First-principles data

A C–Be defect pair (C_{N}–Be_{B}) in hexagonal boron nitride (at the measured lattice, charge +1, spin 1/2, about Cs symmetry, nucleus: B with 2 N at 1.43 to 1.44 Å and 1 C at 1.53 Å, 2.94 Å from the atom with the most spin, mean of 2 alike) was studied in DD-PBE0 on HSE06 geometries, where its isotropic component of the boron-11 hyperfine interaction equals 10.2 MHz, its dipolar hyperfine coupling T of ¹¹B (A∥ = a_iso + 2T) equals -1.48 MHz, its boron-11 quadrupole coupling constant (QCC) equals 4.03 MHz and its net spin within the atom's Voronoi cell equals -0.001 electrons.